Computed values

PBEsol run on tungsten silicide (WSi2), step running along the [1-10] direction on the (110) facet, C11b structure, unreconstructed, one layer high, from the vicinal (1 1 -1) surface with terraces 7.8 Å wide, third lowest-energy edge termination in PBEsol at midway chemical potentials, whose least coordinated atom is W with 5 neighbours, with 1 fewer Si atom per period than the crystal and its terraces would have (remark: the same calculation in r2SCAN+rVV10 missed its lab check; the unreconstructed terrace may be unstable against steps) finished: E_step per period (μ halfway between the pure-element limits) = 1853 meV, step line energy at the midpoint of the chemical potential range bounded by the pure elements = 408.9 meV/Å, E_step per period (W-rich, μ_W = μ of pure W) = 1518 meV, E_step per period (Si-rich, μ_Si = μ of pure Si) = 2188 meV
RPBE on rescaled PBEsol geometries run on Ru (space group P63/mmc), step along [0001] on the (10-10) surface, unreconstructed, terrace ending in a close pair of planes, one layer high, from the vicinal (6-1-50) surface with terraces 14.8 Å wide, second lowest-energy edge termination in PBEsol, whose least coordinated atom is Ru with 5 neighbours (remark: the same calculation in r2SCAN+rVV10 missed its lab check) finished: step energy per repeat unit along the edge = 907 meV, E_step per unit length = 211.0 meV/Å